First-principles data

HSE06 predicts that interstitial Cd in diamond cubic Si (Fd-3m) (in its lowest form at each charge) has an isotropic elastic dipole in charge state +2 with the Fermi level at the VBM (positive for lattice expansion) of 12.0 eV.